Simulation summary

At the MACE-MPA-0 (machine-learned potential) level, a V_Sc× center (site 2 of 3) in Cu₂Sc₆O [P2₁/c] (36-atom cell, from the pure elements) (remark: doubtful) shows a formation enthalpy of 1.9 eV.

At the DFT-LDA level, an Al_B× center in AlGa₂BAs₄ [Cm] (48-atom cell, from the pure elements) (remark: doubtful: it includes the strain energy of another functional's geometry) shows a formation enthalpy of -2.0 eV.

According to r2SCAN meta-GGA, a W_Nb× center (site 3 of 3) in a sheet of WNb₃Se₈ (36-atom cell, from the pure elements) has a formation enthalpy of 1.2 eV.

According to MACE-MPA-0 (machine-learned potential), an Oᵢ× center in Bi₃GaAg₃S₈ [R3̄m] (30-atom cell, from the pure elements) has a formation enthalpy of -1.2 eV.

According to DFT (PBEsol), a neutral Nb vacancy (next to 12 Nb and 2 W) in Nb5W [Cmmm] (24-atom cell, Nb-rich) has a formation enthalpy of 3.5 eV.

At the DFT (PBEsol) level, a V_Si× center (next to 1 Ge and 3 Si) in ordered Sn₀.₀₆₂₅Ge₀.₀₆₂₅Si₀.₈₇₅ [I4̄m2] (32-atom cell, from the pure elements) shows a formation enthalpy of 3.2 eV.

According to r2SCAN meta-GGA, a V_As× center (site 1 of 2) in Ga₅NAs₄ [Imm2] (30-atom cell, from the pure elements) has a formation enthalpy of 3.0 eV.

According to r2SCAN+rVV10, a V_Si× center (site 2 of 4) in Ge₅Si₂ [Cm] (42-atom cell, Ge-rich) (remark: doubtful: it includes the strain energy of another functional's geometry) has a formation enthalpy of 3.0 eV.

According to DFT (PBEsol), a Ni_Ta× center in NiCo₂Ta [P4/mmm] (32-atom cell, from the pure elements) has a formation enthalpy of 2.3 eV.

According to MACE-MPA-0 (machine-learned potential), a Cu_Ge× center in Cu₂YCaGe₂ [P3̄m1] (24-atom cell, from the pure elements) (remark: doubtful: it relaxed to a cell whose proportions differ from the given one's by over 8%) has a formation enthalpy of 1.3 eV.

According to HSE06 hybrid DFT, a V_Cu× center (site 4 of 4) in ordered Hf₀.₅Zr₀.₅Cu₃ [Pmm2] (32-atom cell, from the pure elements) (remark: doubtful: it includes the strain energy of another functional's geometry) has a formation enthalpy of 0.8 eV.

At the r2SCAN meta-GGA level, a Te_Se× center (site 2 of 5) in ordered CdSe₀.₆₂₅Te₀.₃₇₅ [Pm] (32-atom cell, from the pure elements) shows a formation enthalpy of 0.4 eV.